Formula; Case; Theory; Remark; Result
α-cristobalite SiO2(101) with 4.9 Q³ silanols/nm²; "In atom (in C6H20InN3; bonded to 3 N, and to 2 O of the surface) of reacted In(NMe2)3 (turned into C6H20InN3 (with H2 from the slab, on O)), surface concentration Γ = 0.61 nm⁻²"; r2SCAN+rVV10; other products may be lower; "shortest bond length In-N 2.15 Å; longest bond length In-N 2.46 Å; shortest bond length In-O (to the surface) 2.03 Å; longest bond length In-O (to the surface) 2.10 Å; height above the adsorbate-free surface's top heavy atom 1.0 Å"
HfF3(NH2) → HfF2(NH2) + F (gas phase); -; B2GP-PLYP-D3(BJ)//ωB97X-D3(BJ); not checked against measurements; bond dissociation energy at 0 K 6.91 eV
tetragonal hafnium(II) hydride; -; RPBE//rev-vdW-DF2; not checked against measurements; "harmonic free energy of formation at 200 °C (from solid Hf and H2 gas at 1 bar) -0.121 eV/atom; harmonic free energy of formation at 300 °C (from solid Hf and H2 gas at 1 bar) -0.071 eV/atom; harmonic free energy of formation at 400 °C (from solid Hf and H2 gas at 1 bar) -0.022 eV/atom"
P substituting for Si at the Σ5 (310)[001] symmetric tilt grain boundary in fluorite CoSi2; 1.12 solute atoms per nm²; LAK + Landauer transport; "the same calculation in r2SCAN missed its lab check on pure metals' clean boundaries; a lower structure may exist; may not be converged"; "specific resistance added to the clean boundary's 0.12 fΩ m²; specific resistance 2.59 fΩ m²; mean electron reflection probability 67.1 %; Landauer conductance per area 0.2590 ×10¹⁵ S/m²"
Cl–Tc pair (neutral atoms, isolated); lowest electronic state found, head-on collision, vs. center-of-mass energy; scalar-relativistic CCSD(T); not checked against measurements; "distance of closest approach (at 1 eV) 1.716 Å; distance of closest approach (at 3 eV) 1.648 Å; distance of closest approach (at 10 eV) 1.500 Å; distance of closest approach (at 30 eV) 1.282 Å; distance of closest approach (at 100 eV) 1.022 Å; distance of closest approach (at 300 eV) 0.795 Å"
an N dangling bond (backed by three Ga) near the interface of SiO2 on GaN(1-100); 0.8 Å into the GaN from interface 1, total charge 0, reaction: N• + H2 → N-H + H; LC-ωPBE; "one path at one site in one model; the products have a lower arrangement; not checked against measurements"; "reverse barrier 0.71 eV; reaction energy (final less initial state) -0.56 eV"
gaseous SbO(OH)2; name: dihydroxooxoantimony; ωB97X-D3(BJ); -; "zero-point energy 0.770 eV; lowest harmonic wavenumber 138 cm-1; highest harmonic wavenumber 3873 cm-1"
non-crystalline In–Ga–Zn oxide with [In]:[Ga]:[Zn] = 1:1:2; "O atom (bonded to 1 Ga and 3 Zn; 3.04 Å from the defect) at interstitial H (charge -1; as a hydroxyl; nearest metals Zn at 2.5 Å, Zn at 2.5 Å, Zn at 2.6 Å, Ga at 2.7 Å and In at 2.8 Å)"; HSE06 on r2SCAN geometries; "such values missed their lab check; a learned potential made the glass; metals trap two of the electrons, and in HSE06 such forms are almost never as stable as charge +1; includes a lasting rearrangement of the glass"; quadrupole coupling C_Q of ¹⁷O -1.77 MHz
amorphous HfO2 with 6.7 OH per nm²; C atom (bonded to 3 H and O) of intact adsorbed SiMe3(OMe), coverage 0.84 per nm²; HSE06 ΔSCF on r2SCAN+rVV10 geometries; "not checked against measurements; one small patch, and a learned potential made the glass"; core-level C 1s binding-energy shift (relative to C bonded to 3 H and O in gaseous SiMe3(OMe)) -0.93 eV
amorphous In-Ga oxide (In:Ga = 3:1); "O atom (bonded to 2 In and 1 Ga; 3.73 Å from the defect) at interstitial H (charge -1; as a hydroxyl; nearest metals In at 2.6 Å, Ga at 2.8 Å, Ga at 2.8 Å, In at 2.9 Å and Ga at 3.0 Å)"; LAK on r2SCAN geometries; "such values missed their lab check; a learned potential made the glass; it may ionize in a larger cell; metals trap two of the electrons, and in HSE06 such forms are almost never as stable as charge +1"; quadrupole coupling C_Q of ¹⁷O 5.27 MHz
Cl-covered Si(110); reaction SiH3(g) + Cl* → SiH3Cl(g) (abstraction by a radical) at a surface Si atom, lateral cell area of 1.25 nm²; r2SCAN+rVV10; includes the strain of a crowded layer; "zero-point correction to the activation barrier (from the adsorbed state) -0.01 eV; zero-point correction to the transition-state energy (relative to the separated reactants) 0.02 eV; zero-point correction to the adsorption energy before reaction 0.03 eV; zero-point correction to the reaction energy (from the separated reactants to the separated products) 0.08 eV"
pseudomorphic AlAs on GaAs(001); heterointerface 1; r²SCAN; the same calculation in HSE06 missed its lab check; valence band offset (VBM of GaAs less that of AlAs) 0.51 eV